gaseous SnCl4(py)⁺ (doublet, in loosely held pieces, cation of: tetrachloro(pyridine)tin) was studied in ωB97X-D3(BJ) (remark: DFT may falsely share the charge between the ion's pieces), where its shortest Sn–Cl distance equals 2.246 Å and its Sn–N distance equals 3.476 Å.
gaseous SnCl4(NHMe2)⁺ (doublet, in loosely held pieces, cation of: tetrachloro(dimethylamine)tin) was studied in ωB97X-D3(BJ), where its shortest Sn–Cl distance equals 2.251 Å and its Sn–N distance equals 4.196 Å.
Within ωB97X-D3(BJ), gaseous SnCl4(NMe3)⁻ (doublet, anion of: tetrachloro(trimethylamine)tin) is found to have a shortest centre–ligand Sn–Cl bond distance of 2.405 Å, a maximum centre-to-ligand Sn–Cl distance of 2.533 Å, a Sn–N distance of 2.683 Å, a Cl-Sn-Cl bond angle (min.) of 96 degrees, a widest Cl–Sn–Cl angle of 150 degrees and a smallest Cl–Sn–N valence angle of 82 degrees.
Within ωB97X-D3(BJ), gaseous SnCl3(OH)⁻ (doublet, anion of: trichloro(hydroxo)tin) is found to have a shortest centre–ligand Sn–Cl bond distance of 2.399 Å, a maximum centre-to-ligand Sn–Cl distance of 2.528 Å, a Sn–O distance of 1.983 Å, a Cl-Sn-Cl bond angle (min.) of 101 degrees, a widest Cl–Sn–Cl angle of 155 degrees and a smallest Cl–Sn–O valence angle of 91 degrees.